Calculated properties

ThMnFe (#74) by r2SCAN => maximum atomic magnetic moment μ_max 3.33 Bohr magnetons, magnetisation μ_0M 0.00 T, Fermi-level spin polarization magnitude 0.0 %, FM stabilisation energy against the most favourable competing order -18 meV per magnetic atom
IrSi₃BP₄ (#1) by PBE => cell volume per atom 15.8 Å^3/atom
BaWON2 (P31) by r2SCAN => ΔH_f -1.56 eV atom⁻¹
ordered GdSb₀.₅As₀.₅ (#166) by r2SCAN+rVV10 => net spin moment 0.00 μB/atom
BaTeS₃ (#62) by PBE => cell volume per atom 29.2 Å^3/atom
HgPt₂I₆ (#15) by r2SCAN+rVV10 => net spin moment 0.00 μB/atom
K₂TiF₆ (#225) by PBE0 => calculated band-gap energy 8.20 eV
LiInTeSe (#24) by r2SCAN+rVV10 => ΔH_f -0.88 eV atom⁻¹
Na11Bi4 (P-43m) by r2SCAN => net spin moment 0.00 μB/atom
SrAlO(BO₃) (#62) by r2SCAN => ΔH_f -3.10 eV atom⁻¹
NbOF₃ (#82) by r2SCAN+rVV10 => net spin moment 0.00 μB/atom
BeCO₃ (#142) by r2SCAN => net spin moment 0.00 μB/atom
MnCuSb (#216) by r2SCAN => cell volume per atom 18.8 Å^3/atom
Bi₂O₃ (#198) by r2SCAN+rVV10 => modulus of elasticity in shear 24 GPa, Young's modulus E 60 GPa [observed: Bi2O3 (β (tetragonal)): Young's modulus 90 GPa (490 nm film on fused quartz, (021) oriented, nanoindentation)]
Cr₂TaO₆ (#136) by PBE => modulus of elasticity in shear 111 GPa, Young's modulus E 285 GPa
RbNa₂Au₂ (#139) by r2SCAN => volumetric mass density 5.96 g cm⁻³, E_coh per atom 2.24 eV atom⁻¹, electronic DOS g(E_F) 0.31 per eV per atom